First-principles data

compound & case & theory & remark & result \\
\hline
otherwise adsorbate-free Ge(001)-(2×1) & reaction CH2* → CH* + H* (decomposition of an adsorbed fragment; the group's H moves to a surface Ge atom that is bonded to its site) bridging neighbouring atoms of two dimers in one row (Ge and Ge), 2.56 nm² supercell & transition-state theory on HSE06-D3(BJ)//r2SCAN+rVV10 & r2SCAN+rVV10 missed its lab check on barriers; the surface rearranged as it relaxed & log10(k/s⁻¹) at 300 °C -11.3; log10(k/s⁻¹) at 400 °C -7.7; log10(k/s⁻¹) at 500 °C -4.9 \\
(010)-oriented β-Ga₂O₃ with a hydroxylated surface, 5.8 terminal and 5.8 bridge-bonded OH per nm² & reaction OH* + NH3 → NH2* + H2O (surface group's replacement), 1.37 nm² supercell & transition-state theory on ωB97M-V//r2SCAN+rVV10 & not checked against measurements; the barrier may be largely the molecule's release from another site; the products lie above the transition state & base-10 logarithm of the rate constant (s⁻¹) at 400 °C, with the adsorbed state as the initial state 5.2 \\
(112̄0)-oriented AlN surface, otherwise free of adsorbates & reaction C2H5* + H* → C2H6(g) (recombinative desorption) at two bonded surface atoms (Al-C2H5 and N-H), cell area 1.07 nm² & transition-state theory on RPBE//r2SCAN+rVV10 & r2SCAN+rVV10 missed its lab check on barriers & log10 of the barrier-crossing rate constant (k in s⁻¹) at 1100 °C 8.1; log10 of the barrier-crossing rate constant (k in s⁻¹) at 1350 °C 8.9; log10 of the barrier-crossing rate constant (k in s⁻¹) at 1600 °C 9.5 \\
hydroxylated anatase TiO2(001), with 4.7 terminal OH per nm² & reaction OH* + EtOH → OEt* + H2O (surface group's replacement), 1.28 nm² cell & transition-state theory on rev-vdW-DF2//r2SCAN+rVV10 & not checked against measurements; the products lie above the transition state & base-10 logarithm of the rate constant (s⁻¹) at 300 °C, with the adsorbed state as the initial state 8.9; base-10 logarithm of the rate constant (s⁻¹) at 400 °C, with the adsorbed state as the initial state 9.5 \\
H/Si(110) surface, H-covered everywhere but the reaction site & reaction CH3* + H* → CH4(g) (recombinative desorption) at two top atoms that face each other across a trough (Si-CH3 and Si-H), 1.25 nm² supercell & transition-state theory on RPBE//r2SCAN+rVV10 & r2SCAN+rVV10 missed its lab check on barriers & decadic logarithm of the kinetic constant in 1/s from the starting configuration of the reaction path at 400 °C -7.1; decadic logarithm of the kinetic constant in 1/s from the starting configuration of the reaction path at 600 °C -2.4; decadic logarithm of the kinetic constant in 1/s from the starting configuration of the reaction path at 800 °C 0.5; decadic logarithm of the kinetic constant in 1/s from the starting configuration of the reaction path at 1000 °C 2.6 \\
amorphous SiO₂ slab with an areal density of 4.1 OH per nm² & etch step (*O)3Si(OH) + HCl(g) + H2O(g) → (*O)3SiCl + H2O(g) + H2O(g) (HCl replacing OH, with H2O as the proton's relay), at one SiO₄ unit with initial-state Si–O distances of 1.59, 1.61, 1.64 and 1.65 Å, lateral cell area 1.45 nm² & transition-state theory on rev-vdW-DF2//r2SCAN+rVV10 & r2SCAN+rVV10 missed its lab check on barriers; a higher saddle may lie on the way; one patch of a glass that a learned potential made; one site of one small amorphous model; the products lie above the transition state; the saddle covers only a later part of the step; the surface is metastable, as it has a lower form & base-10 logarithm of the forward rate constant in s⁻¹ at 25 °C, with the adsorbed state as the initial state -8.3; base-10 logarithm of the forward rate constant in s⁻¹ at 250 °C, with the adsorbed state as the initial state 0.5; base-10 logarithm of the forward rate constant in s⁻¹ at 600 °C, with the adsorbed state as the initial state 5.1 \\
otherwise uncovered Si₀.₅Ge₀.₅(001)-2×1, commensurate with the silicon lattice at −2.0% strain & reaction AlCl2* → AlCl* + Cl* (decomposition of an adsorbed fragment; the group's Cl moves to a surface Si atom that is two bonds from its site, and its Al atom bonds to a surface Si atom that is bonded to its site) at the two atoms of one dimer (Si-AlCl2 and Si-Cl), 2.36 nm² supercell & transition-state theory on RPBE//r2SCAN+rVV10 & r2SCAN+rVV10 missed its lab check on barriers; one random arrangement of the alloy; the surface rearranged as it relaxed & log10(k/s⁻¹) at 400 °C 11.6; log10(k/s⁻¹) at 600 °C 11.6; log10(k/s⁻¹) at 800 °C 11.6; log10(k/s⁻¹) at 1000 °C 11.7 \\
β-Si₃N₄(0001) with a NH₂ coverage of 6.0 nm⁻² and a NH coverage of 6.0 nm⁻² & etch step (*N)2(*NH)Si(NH2) + HF(g) + H2O(g) → (*N)(*NH)SiF(NH2) + *NH + H2O(g) (HF breaking the Si-N back bond (to *N), with H2O as the proton's relay), 1.50 nm² supercell & transition-state theory on ωB97M-V//r2SCAN+rVV10 & r2SCAN+rVV10 missed its lab check on barriers & base-10 logarithm of the forward rate constant in s⁻¹ at 25 °C, with the adsorbed state as the initial state -27.8; base-10 logarithm of the forward rate constant in s⁻¹ at 250 °C, with the adsorbed state as the initial state -10.4; base-10 logarithm of the forward rate constant in s⁻¹ at 600 °C, with the adsorbed state as the initial state -1.1 \\
monoclinic ZrO₂(1̄11) surface, hydroxylated to 2.3 terminal OH nm⁻² and 2.3 bridging OH nm⁻², with 2.3 H₂O nm⁻² & reaction O-H* + AlMe2(OiPr) → O-AlMe(OiPr)* + CH4 (first ligand exchange), 1.33 nm² supercell & transition-state theory on ωB97M-V//r2SCAN+rVV10 & r2SCAN+rVV10 missed its lab check on barriers; other bonds change too & base-10 logarithm of the rate constant (s⁻¹) at 100 °C, with the adsorbed state as the initial state 4.1; base-10 logarithm of the rate constant (s⁻¹) at 200 °C, with the adsorbed state as the initial state 6.0; base-10 logarithm of the rate constant (s⁻¹) at 300 °C, with the adsorbed state as the initial state 7.2; base-10 logarithm of the rate constant (s⁻¹) at 400 °C, with the adsorbed state as the initial state 8.0 \\
hydroxylated α-Al2O3(0001), with 15.3 bridging OH per nm² & reaction O-TaCl4* + H2O → O-TaCl3(OH)* + HCl (co-reactant's ligand exchange; following O-H* + TaCl5 → O-TaCl4* + HCl; the grafted Ta is bonded to one O and two OH of the surface), 1.37 nm² cell & transition-state theory on HSE06-D3(BJ)//r2SCAN+rVV10 & r2SCAN+rVV10 missed its lab check on barriers; a higher saddle may lie on the way; a lower path may exist & log_10 k(300 °C) for barrier crossing by the adsorbed reactant (k in s⁻¹) 3.2; log_10 k(400 °C) for barrier crossing by the adsorbed reactant (k in s⁻¹) 4.5 \\
bare Au(111) & reaction WCl5 → WCl4* + Cl* (dissociative adsorption), 1.16 nm² cell & transition-state theory on r2SCAN+rVV10 & this method missed its lab check on barriers & base-10 logarithm of the rate constant (s⁻¹) at 100 °C, with the adsorbed state as the initial state 5.7; base-10 logarithm of the rate constant (s⁻¹) at 200 °C, with the adsorbed state as the initial state 7.1; base-10 logarithm of the rate constant (s⁻¹) at 300 °C, with the adsorbed state as the initial state 8.0; base-10 logarithm of the rate constant (s⁻¹) at 400 °C, with the adsorbed state as the initial state 8.6 \\